Computed values

Q: What does HSE06 on r²SCAN geometries give for a Zn atom (bonded to 4 O; 2.85 Å from the defect) at an O vacancy (charge +2; the missing O was bonded to 2 In and 1 Ga; nearest metals In at 2.2 Å, Ga at 2.3 Å, Zn at 2.8 Å and In at 3.3 Å) in InGaZnO4 in a low-density amorphous state at 4.75 g/cm³ (remark: such values missed their lab check; a learned potential made the glass; includes a lasting rearrangement of the glass)?
A: The C_Q(⁶⁷Zn) is 31.1 MHz.